Simulation summary

At the PBE level, orthorhombic ReAlSi (Fdd2) shows a total magnetic moment per atom of 0.00 μ_B/atom.
According to PBE, hexagonal V3Mn3B2C (P-62m) has a total magnetic moment per atom of 0.00 μ_B/atom.
At the r2SCAN+rVV10 level, tetragonal CaBe2N2 (I4/mcm) shows a total magnetic moment per atom of 0.00 μ_B/atom.
At the r2SCAN level, orthorhombic MgHfNi2H6 (Amm2) (remark: the magnetic order is undecided) shows a total magnetic moment per atom of 0.06 μ_B/atom.
At the r2SCAN level, orthorhombic BeCoSiO4 (I2_12_12_1) shows a total magnetic moment per atom of 0.00 μ_B/atom.
According to r2SCAN, tetragonal Mn2PdGe (P4/mmm) has a total magnetic moment per atom of 0.00 μ_B/atom.
According to r2SCAN+rVV10, orthorhombic FeNbO4 (P2_12_12) has a total magnetic moment per atom of 0.00 μ_B/atom.
According to r2SCAN+U, cubic CrF2 (Im-3m) has a total magnetic moment per atom of 0.00 μ_B/atom.